Compound & Symmetry & Theory & Result \\
\hline
F$_{12}$LiNa$_{3}$Ti$_{2}$ & P-42$_{1}$c, no. 114 & HSE06 & calculated bandgap energy 7.22 eV \\
RuSnZr & P-62m, no. 189 & r2SCAN & calculated fundamental gap including spin–orbit effects 0.00 eV \\